Simulation summary

formula & symmetry & case & functional & remark & result & measured \\
\hline
CaSO & Imm2 & - & HSE06 hybrid DFT & doubtful: the cell and its end members may not have kept one structure & energy of mixing ΔE_mix (reference states: CaO2 and CaS2, both in space group Immm) -84.09 meV atom⁻¹ & - \\
CrB-type tantalum monoboride & - & - & r2SCAN+SOC & - & mean density of states in a window of roughly ±0.4 eV centred on E_F 0.189 states/eV per atom & - \\
tetragonal CsO2 & I4/mmm & (001) surface, 17.9 Å film & CHGNet 0.3.0 (machine-learned potential) & - & E_surf 0.10 J m-2 & - \\
CaCoGa4 & P2_1/m & iridium substituting for cobalt (Ir_Co), sublattice concentration 1/4 & r2SCAN meta-GGA & - & substitution energy E_sub -1.06 eV & - \\
MoRh8 & I4/mmm & - & r2SCAN meta-GGA & - & E_f -0.14 eV per atom & - \\
TiCuAl2 & R-3m & - & PET-OMAD-S (machine-learned potential) & without LO-TO splitting & highest-frequency Γ mode without LO–TO splitting 335 cm-1 & - \\
hafnium oxide & Pbcn & - & revPBE0 & - & calculated max. energy gap near E_F 7.156 eV; calculated energy separation between the highest filled and lowest empty states 7.156 eV & HfO2 (phase not stated): band gap 5.8 eV \\
(10-10) Sc3ZnAl3Si2 surface & P-62m & 17.4 Å thick & DFT (PBEsol) & - & E_surf 1.48 J m-2 & - \\
δ-Pd2Al3 & - & arsenic substituting for aluminum (As_Al) (11-fold site), sublattice concentration 1/27 & r2SCAN-L & - & mean density of states in a window of roughly ±0.4 eV centred on E_F 0.248 states/eV per atom & - \\
Ta4AlGe & P4/mcc & niobium substituting for tantalum (Nb_Ta), sublattice concentration 1/16 & PET-MAD-S 1.6 (machine-learned potential) & - & substitution energy E_sub -0.08 eV & - \\
La3IrIn3Sn2 & P31m & neutral lanthanum vacancy (V_La), 27-atom supercell, elemental reference states & PET-OMat-S (machine-learned potential) & - & defect formation energy 2.80 eV & - \\
HfPd6Zn5 & Cmmm & (010) surface, 6.0 Å film & HSE06 hybrid DFT & doubtful: it includes the strain energy of another functional's geometry & E_surf 1.34 J m-2 & - \\
hcp cobalt & P6_3/mmc & - & DFT (PBEsol) & - & lattice parameter along the a axis 2.458 Å; cell parameter along the c axis 3.968 Å & a = 2.51, c = 4.07 Å (hcp) \\
BeZn3TeS3 & R3m & - & DFT (PBEsol) & - & E_f -0.69 eV per atom & - \\
nickel cobalt sulfide & I4_1/amd & indium substituting for nickel (In_Ni), sublattice concentration 1/4 & r2SCAN meta-GGA & - & substitution energy E_sub 0.26 eV & - \\
(001) MnAl2Ge surface & Cmcm & 15.7 Å thick & DFT (PBEsol) & - & work function φ 3.69 eV & - \\